With PBEsol, we obtain for a neutral N self-interstitial in trigonal InN$_{2}$Tl (space group #156) (cell size N$_{atoms}$ = 32) (remark: doubtful: the moment doesn't fit the electron count, so bands are partly filled on this k-mesh) a total magnetic moment per cell of 1.725 μ_B and a largest on-site spin moment of 0.325 μ_B.
With AM05, we obtain for N replacing O (next to 1 W) in tetragonal MoO$_{6}$W (space group #103) (1 in every 24 substituted) a total magnetic moment per cell of 1 μ_B and a largest on-site spin moment of 0.622 μ_B.
Calculations on Li replacing Be in α-quartz BeF$_{2}$ (space group #152) (with 16.7% lithium) with PBEsol yield a total magnetic moment per cell of 1 μ_B and a largest on-site spin moment of 0.193 μ_B.
Calculations on Cd replacing Cu in trigonal Cu$_{2}$GaO$_{4}$Sc (space group #164) (with 12.5% cadmium) with PBEsol (remark: doubtful: the moment doesn't fit the electron count, so bands are partly filled on this k-mesh) yield a total magnetic moment per cell of 0.501 μ_B and a largest on-site spin moment of 0.084 μ_B.
Calculations on C replacing N (site 3 of 3) in trigonal N$_{3}$Sc$_{2}$Y (space group #164) (with 16.7% carbon) with PBE (remark: doubtful) yield a total magnetic moment per cell of 0.105 μ_B and a largest on-site spin moment of 0.063 μ_B.
Calculations on a neutral Zn-on-Co antisite in Co3Zn2O8 (space group P63mc) (26-atom cell) with r2SCAN yield a total magnetic moment per cell of 6.999 μ_B and a largest on-site spin moment of 0.914 μ_B.
With PBEsol, we obtain for a neutral Br vacancy in vacancy-ordered double perovskite Cs2PtBr6 (space group Fm-3m) (36-atom cell) a total magnetic moment per cell of 0.998 μ_B and a largest on-site spin moment of 0.424 μ_B.
With r2SCAN, we obtain for a neutral H vacancy in cubic FeH$_{6}$Sr$_{2}$ (space group #225) (cell size N$_{atoms}$ = 36) a total magnetic moment per cell of 1.001 μ_B and a largest on-site spin moment of 0.544 μ_B.
Calculations on a neutral Sn antisite on the Ti site in L21 Co$_{2}$SnTi (cell size N$_{atoms}$ = 32) with PBEsol yield a total magnetic moment per cell of 14.39 μ_B and a largest on-site spin moment of 0.991 μ_B.
With LDA, we obtain for a neutral Al interstitial in ZnAl6SiN8 (space group Pm) (32-atom cell) (remark: doubtful) a total magnetic moment per cell of 0.000 μ_B and a largest on-site spin moment of 0.000 μ_B.
Calculations on N replacing O (next to 2 Ge and 1 Ti) in orthorhombic GeO$_{4}$Ti (space group #65) (with 25% nitrogen) with TASK yield a total magnetic moment per cell of 1 μ_B and a largest on-site spin moment of 0.363 μ_B.
With LDA, we obtain for As substituting for S in a sheet of Cu2WS4 (25% As) (remark: doubtful) a total magnetic moment per cell of 0.239 μ_B and a largest on-site spin moment of 0.041 μ_B.
Calculations on Bi replacing Si in low cristobalite (O$_{2}$Si) (1 in every 8 substituted) with SCAN yield a total magnetic moment per cell of 1 μ_B and a largest on-site spin moment of 0.274 μ_B.
With r2SCAN, we obtain for Pb replacing Li in cubic AlH$_{6}$LiNa$_{2}$ (space group #225) (1 in every 4 substituted) (remark: doubtful) a total magnetic moment per cell of 0.403 μ_B and a largest on-site spin moment of 0.046 μ_B.
With r2SCAN+D4, we obtain for a neutral Sb vacancy in CdSbS2Br (space group C2/m) (30-atom cell) (remark: doubtful) a total magnetic moment per cell of 0.948 μ_B.
Calculations on a neutral N vacancy (site 1 of 4) in triclinic Ge$_{3}$N$_{4}$O$_{2}$Si (space group #1) (cell size N$_{atoms}$ = 30) with PBEsol (remark: doubtful) yield a total magnetic moment per cell of 1 μ_B.